Simulation summary

We ran r2SCAN+rVV10 on tricarbonyl(trimethylenemethane)ruthenium adsorbed on dehydrated surface of amorphous SiO2 bearing strained, exposed Si centers and 1.4 free OH groups per square nanometer (1.45 nm² supercell) (remark: one patch of a glass that a learned potential made; the slab has a lower form) and found that its nearest-neighbor distance from the molecule's O to surface H is 2.33 Å and its Q_Bader(adsorbate) is -0.01 e. When Mo(CO)6 adsorbed on a full inhibitor layer of butyl(dimethylamino)dimethylsilane (bound by SiMe2(nBu)(NMe2) + H* → SiC6H15* + C2H7N; 2.7 per nm²), less one molecule per cell, on a-Al2O3 (7.2 OH/nm²) (1.11 nm² supercell) is calculated with r2SCAN+rVV10 (remark: one patch of a glass that a learned potential made; the reference layer relaxed to a lower form; the slab has a lower form), the nearest-neighbor distance from the molecule's O to surface H is 2.54 Å, the precursor Mo height above the top non-hydrogen atom of the undisturbed layer is 1.9 Å and the Q_Bader(adsorbate) is -0.03 e.